Computed values

We ran r2SCAN+rVV10 on Nd-doped tetragonal (P42/nmc) HfO2 with Nd on 6.25% of cation sites and compensating vacancies on 1.56% of O sites (clamped to the polar phase's (111) plane at 0% biaxial strain, in its own lowest orientation, one quasi-random Hf30Nd2O63 cell) (remark: the tetragonal cell is distorted, and is tetragonal only on average) and found that its mean in-plane stress (positive if tensile) is 0.0 GPa. When the reaction Si3H8* → SiH3SiH2* + SiH3* on Ni/Si-terminated NiSi(111) precovered with 1.9 dmap per nm² (1.54 nm² cell, dmap: 1-dimethylamino-2-propoxide) is calculated with RPBE//rev-vdW-DF2 (remark: an adsorbed state may be short-lived; it may split as it lands; the layer has a lower arrangement that the search missed; getting through the layer probably has a higher barrier; only an estimate, as no saddle converged; the reactant is unbound in this method, so this means little), the activation barrier from the adsorbed reactant is 1.51 eV. When an O atom (bonded to 3 Zn; to 4 Zn without the defect; 1.65 Å from the defect) at interstitial H (charge +1; as a hydroxyl; nearest metals Zn at 2.4 Å, Zn at 2.5 Å, In at 2.6 Å, In at 2.9 Å and Zn at 2.9 Å) in amorphous In-Zn oxide (In:Zn = 1:3) is calculated with DFT (r2SCAN) (remark: not checked against measurements; a learned potential made the glass; includes a lasting rearrangement of the glass; without the cell's charged background, about 0.2 eV higher per unit of positive charge; with the core hole its sign may differ), the initial-state O 1s binding-energy shift (relative to its element's mean in the defect-free film) is -0.31 eV and the initial-state O 1s binding-energy shift (relative to the same atom without the defect) is -0.03 eV. When gaseous GaOCl (name: chlorooxogallium) is calculated with binary-encounter-Bethe (BEB) theory on G0W0 levels//ωB97X-D3(BJ) (remark: not checked against measurements), the electron-impact ionization rate coefficient (Maxwellian electrons, kT = 2 eV) is 1.6e-16 m³/s, the electron-impact ionization rate coefficient (Maxwellian electrons, kT = 3 eV) is 1.4e-15 m³/s, the electron-impact ionization rate coefficient (Maxwellian electrons, kT = 5 eV) is 9.8e-15 m³/s and the electron-impact ionization rate coefficient (Maxwellian electrons, kT = 10 eV) is 5.2e-14 m³/s. When the band of the O-H stretch of weakly hydrogen-bonded OH bonded to Ga (one mode per cell) at the reacting site before the step O-H* + SiH3(NiPr2) → O-SiH3* + HNiPr2 on amorphous InGaZnO4 with a surface OH density of 6.9 nm⁻² (1.2 nm² cell) is calculated with r2SCAN+rVV10 (remark: such values missed their lab check in r2SCAN+rVV10; one small patch, and a learned potential made the glass; rough for a hydrogen-bonded group), the anharmonic wavenumber (Morse estimate) is 3491 cm-1. When a loss peak (mostly the symmetric C-H stretch of CH3 bonded to C) in the infrared difference spectrum (after less before, reacting groups only, field normal to the surface, 20 cm-1 line width) of the step O-H* + O-Ru(EtCp)* → (O)2Ru* + EtCpH (earlier: Ru(EtCp)(dmpd) binds at O-H and loses dmpd as Hdmpd; dmpd = 2,4-dimethylpentadienyl) on amorphous SiO2 with a surface OH density of 4.1 nm⁻² (1.5 nm² cell) is calculated with r2SCAN+rVV10 (remark: not checked against measurements; one small patch, and a learned potential made the glass; the product may have lower forms), the infrared intensity lost (per cell, as that of one line of the same height) is 5.9 km/mol. When a complex of a Mg substitutional on B and an O substitutional on N (MgB–ON) in hexagonal boron nitride (at the measured lattice, charge -1, spin 1/2, about Cs symmetry, nucleus: N with 3 B at 1.44 to 1.51 Å and 1 Mg at 2.29 Å, 1.51 Å from the atom with the most spin) is calculated with hybrid DFT (HSE06), the principal ¹⁴N hyperfine value (smallest in size) is 16.8 MHz, the principal ¹⁴N hyperfine value (middle in size) is 17.0 MHz, the principal ¹⁴N hyperfine value (largest in size) is 23.0 MHz and the core-polarization part of the isotropic ¹⁴N hyperfine coupling is -1.09 MHz. We ran DD-r2SCAN on F on O's site next to P on Si's site in Si2N2O (space group Cmc21) (in its lowest form at each charge) (remark: not checked against measurements) and found that its lowest principal value of the elastic dipole (positive if it expands the crystal) (charge 0) is 3.9 eV, its middle principal value of the elastic dipole (positive if it expands the crystal) (charge 0) is 7.2 eV and its highest principal value of the elastic dipole (positive if it expands the crystal) (charge 0) is 11.8 eV. When a complex of an O substitutional on C and an interstitial H atom (O_{C}–H_{i}) in 3C-silicon carbide (space group F-43m, cubic) (3C polytype, charge +1, C2v symmetry, local vibrational mode: the highest of 3) is calculated with HSE06 at r2SCAN's lattice, the harmonic wavenumber (90-site cell, one k-point) is 1866 cm-1. We ran DFT (PBEsol) on the band of the skeletal bend at Ge bonded to three Ge and N (mixed with the motion of the slab's own bonds; skeletal bend at N bonded to two C and Ge; one mode per cell) at the reacting site after the step Hf(NMe2)4 → Hf(NMe2)3* + NMe2* on Ge(100)-p(2×2) (clean, buckled dimers) (1.3 nm² cell) (remark: another conformer than in r2SCAN+rVV10; the product may have lower forms) and found that its harmonic wavenumber is 289 cm-1. We ran r2SCAN on r2SCAN+rVV10 geometries on a Si atom (bonded to 4 Cl, and to 2 O of the surface) of intact adsorbed SiCl4 on bare monoclinic HfO2(001) (coverage 0.95 per nm²) (remark: the surface is metastable, as it has a lower form; at best metastable, as a reacted form is lower) and found that its Bader charge of Si (ground state) is 2.98 e, its Bader charge of Si (with the core hole, counting its charge) is 2.44 e and its adsorbate's gain of Bader electrons with the core hole (which overstates the charge transfer) is 0.45. When the gas-phase dissociation LaH(OiPr)2⁺ (rearranged) → La(OiPr)2⁺ + H is calculated with ωB97M-V//ωB97X-D3(BJ) (remark: not checked against measurements), the dissociation energy at 0 K is 0.76 eV. We ran HSE06 on r2SCAN geometries on yttrium oxide (space group Ia-3, cubic) (bixbyite-type structure, in tension along [110], other stresses relaxed) (remark: on a coarse k-mesh that may miss the band edges) and found that its band gap (at r2SCAN's highest stress) is 4.91 eV. We ran r2SCAN-D4//ωB97X-D3(BJ) on gaseous IrCp(vtms)(CO) (name: carbonyl(cyclopentadienyl)(vinyltrimethylsilane)iridium) (remark: not checked against measurements) and found that its vertical ionization energy is 7.37 eV and its adiabatic ionization energy is 6.88 eV. We ran r2SCAN ΔSCF on r2SCAN+rVV10 geometries on an F atom (bonded to Ta; F-Ta 1.87 Å; one of 4 alike) of intact adsorbed TaF5 on Si(100)-(2×1), with one H on each dimer atom (coverage 0.85 per nm²) (remark: not checked against measurements) and found that its initial-state part of the F 1s shift (relative to F bonded to Ta in gaseous TaF5, a mean over 5 such atoms) is -0.85 eV. We ran HSE06 on r2SCAN geometries on an O atom (bonded to 4 In at 2.05 to 2.39 Å) in a-In–Ga–Zn–O with cation ratio In:Ga:Zn = 3:2:1 (defect-free, quenched sample 7) (remark: such values missed their lab check; a learned potential made the glass) and found that its quadrupole coupling C_Q of ¹⁷O is -3.22 MHz. When an O atom (neighbours Ga at 1.80 Å (which has 4 O), Ga at 1.85 Å (4 O), Zn at 2.00 Å (4 O); 3.36 Å from the defect) at an O vacancy (charge +2; the missing O was bonded to 2 Ga and 1 Zn; nearest metals Zn at 2.6 Å, Ga at 2.9 Å, Ga at 3.0 Å, Ga at 3.1 Å and Ga at 3.2 Å) in amorphous gallium-zinc oxide (2:1 Ga:Zn) (1 eV broadening, energy scale calibrated to ZnO's measured peak) is calculated with r2SCAN with half a core hole (remark: not checked against measurements; a learned potential made the glass), the peak cross-section of the O K-edge absorption (1st of 2 peaks) is 1.19 Mb and the peak cross-section of the O K-edge absorption (2nd of 2 peaks) is 0.89 Mb. When a layer of adsorbed CH3 on the Al/Cu-terminated (001) facet of η2-CuAl (lattice axes ordered b < c < a) (1.23 nm² cell) is calculated with RPBE//rev-vdW-DF2 (remark: not checked against measurements), the mean adsorption energy per adsorbate (negative if bound) (0.8 per nm²) is -2.09 eV, the mean adsorption energy per adsorbate (negative if bound) (4.1 per nm²) is -2.00 eV, the mean adsorption energy per adsorbate (negative if bound) (5.7 per nm²) is -1.85 eV, the mean adsorption energy per adsorbate (negative if bound) (8.1 per nm²) is -1.66 eV and the mean adsorption energy per adsorbate (negative if bound) (8.9 per nm²) is -1.44 eV. We ran harmonic transition-state theory on optB88-vdW//rev-vdW-DF2 on the reaction Al(N(CH3)2)3* → Al(N(CH3)2)2* + N(CH3)2* on Al-terminated θ-CuAl2(001) precovered with 15.9 Al per nm² (1.83 nm² cell) (remark: the same calculation in rev-vdW-DF2 missed its lab check on clean surfaces' barriers; an adsorbed state may be short-lived; the surface itself rearranges; may be too fast, as any rise to the separated fragments isn't counted) and found that its log10 of the forward rate constant in s⁻¹ (200 °C) is 5.7, its log10 of the forward rate constant in s⁻¹ (300 °C) is 7.0 and its log10 of the forward rate constant in s⁻¹ (400 °C) is 8.0. We ran RPBE on near-interface oxygen vacancy in a-La2O3/a-SiO2 (0.3 Å into the amorphous SiO2 from interface 1, total charge 0, reaction: the O vacancy + H2 → 2 H on its cations) (remark: one path at one site in one model; the H2 is bound to the site; not checked against measurements) and found that its energy of the transition state relative to the neutral site alone and H2 in the gas is 0.81 eV and its energy of the final state relative to the neutral site alone and H2 in the gas is 0.05 eV. When a P atom (bonded to 3 Cl, and to Ir of the surface) of intact adsorbed PCl3 on pristine Ir(111) (coverage 0.98 per nm²) is calculated with r2SCAN+rVV10 (remark: at best metastable, as a reacted form is lower), the bond length P-Cl is 2.04 Å, the bond length P-Ir (to the surface) is 2.16 Å and the height above the adsorbate-free surface's top heavy atom is 2.3 Å. When a surface Ta atom (bonded to 5 N, and to C of the adsorbate; 0.5 Å below the adsorbate-free surface's top heavy atom) beside intact adsorbed acetone on distorted cubic TaN(100) without adsorbates (coverage 0.65 per nm²) is calculated with PBEsol ΔSCF on r2SCAN+rVV10 geometries (remark: its lab check passed, but had no case like this; the thin slab distorts; the surface is metastable, as it has a lower form; the slab is probably too thin, so it may be 0.4 eV off), the core-level Ta 4f7/2 binding-energy shift (relative to the substrate's own line) is -0.52 eV. We ran LAK on r2SCAN geometries on GaSb (F-43m) with Mg on 1.56% of the Ga sites (2.7×10²⁰ cm⁻³) (periodic array of neutral dopants, at the undoped r2SCAN+rVV10 lattice, no spin-orbit coupling) (remark: not checked against measurements) and found that its Fermi level below the valence band edge is 0.159 eV and its Fermi level below the conduction band edge is 0.917 eV. When the second saddle point along the reaction path for Hf–O bond rupture by H3PO4 in water-solvated Hf(OH)F2-OHf(OH)3 (cluster model for HfO2) (3 further explicit waters, etchant at 1 mol/L, a path on which the metal first binds the new group; at this point: H transfer) is calculated with B3LYP-D4/C-PCM, the Hf-O distance (bond to the leaving group) is 2.303 Å and the magnitude of the imaginary frequency is 511 cm-1.